{"formula": "CdPbAs2", "sg": "P-4m2, No. 115", "case": "fixed CdSnAs2 cell", "xc": "DFT (LDA)", "DOS within ~0.2 eV of EF [states/eV per atom]": 0.124}
{"formula": "Rh3NiAl4", "sg": "P4/mmm, No. 123", "xc": "LAK", "DOS within ~0.2 eV of EF [states/eV per atom]": 0.357}
{"formula": "NbPd2", "sg": "Immm, No. 71", "case": "-2% (100) biaxial strain", "xc": "rVV10", "DOS within ~0.2 eV of EF [states/eV per atom]": 0.651, "mean carrier speed at the Fermi energy [10⁵ m/s]": 4.778, "E_strain [meV atom⁻¹]": 12.55, "average in-plane stress (tensile positive) [GPa]": -5.964}
{"formula": "V4C2PS", "sg": "P-6m2, No. 187", "xc": "optB88-vdW", "DOS within ~0.2 eV of EF [states/eV per atom]": 0.589}
{"formula": "MoNbS2Se2", "sg": "P-6m2, No. 187", "case": "fixed MoVS2Se2 cell", "xc": "DFT (LDA)", "DOS within ~0.2 eV of EF [states/eV per atom]": 0.565}
{"formula": "Ag3Rh", "sg": "P63/mmc, No. 194", "xc": "DFT-HSE06", "DOS within ~0.2 eV of EF [states/eV per atom]": 0.344}
{"formula": "HfTa2", "sg": "P-6m2, No. 187", "xc": "DFT-PBEsol", "DOS within ~0.2 eV of EF [states/eV per atom]": 1.127, "mean carrier speed at the Fermi energy [10⁵ m/s]": 3.632, "polarization-averaged intraband plasma energy [eV]": 5.199, "bare in-plane plasma frequency ωp,ab [eV]": 5.452, "bare c-axis plasma frequency ωp,c [eV]": 4.653, "product of resistivity and electron mean free path, averaged over directions [10⁻¹⁶ Ω m²]": 8.310}
{"formula": "ZrIrCu", "sg": "Cmcm, No. 63", "case": "at 15 GPa", "xc": "DFT-HSE06", "DOS within ~0.2 eV of EF [states/eV per atom]": 0.459}
{"formula": "Y3CuAl3Ge2", "sg": "P-62m", "xc": "DFT-r2SCAN", "DOS within ~0.2 eV of EF [states/eV per atom]": 0.406}
{"formula": "Ba2ScTiO6", "sg": "Fm-3m, No. 225", "case": "fixed Ba2ScSnO6 cell", "xc": "DFT-HSE06", "DOS within ~0.2 eV of EF [states/eV per atom]": 0.521}
{"formula": "Pb2TiNbO6", "sg": "P4/mmm, No. 123", "xc": "WC", "DOS within ~0.2 eV of EF [states/eV per atom]": 0.247}
{"formula": "Pd3Zn", "sg": "Pmmm, No. 47", "case": "fixed Rh3Zn cell", "xc": "DFT-r2SCAN", "remark": "doubtful: the average over energy may be far from the value at the Fermi level itself, and can even change the other way", "DOS within ~0.2 eV of EF [states/eV per atom]": 0.722}